| Formula | Case | Theory | Remark | Result |
|---|---|---|---|---|
| reduced-density amorphous InGaZnO₄ (ρ = 5.24 g cm⁻³) | O vacancy (charge +1; the missing O was bonded to 2 In and 1 Ga; nearest metals In at 1.9 Å, In at 2.0 Å, Ga at 2.1 Å, Ga at 2.9 Å and In at 3.5 Å) | HSE06 on r2SCAN geometries | not checked against measurements; a learned potential made the glass; this form is never the stable one in HSE06 | rms width of the whole ESR spectrum from In, Ga and H hyperfine coupling 289.4 mT; rms width of the whole ESR spectrum from In, Ga and H hyperfine coupling with the dominant nucleus omitted 114.6 mT; fractional spin participation ratio in a supercell of approximately 170 atoms 0.049 |
| Ga₂O₃ with an amorphous structure | O vacancy (charge +1; the missing O was bonded to 3 Ga; nearest metals Ga at 1.9 Å, Ga at 2.0 Å, Ga at 2.2 Å, Ga at 3.1 Å and Ga at 3.3 Å) | HSE06 on r2SCAN geometries | not checked against measurements; a learned potential made the glass; this form is never the stable one in HSE06 | rms width of the whole ESR spectrum from In, Ga and H hyperfine coupling 109.5 mT; rms width of the whole ESR spectrum from In, Ga and H hyperfine coupling with the dominant nucleus omitted 6.7 mT; fractional spin participation ratio in a supercell of approximately 180 atoms 0.025 |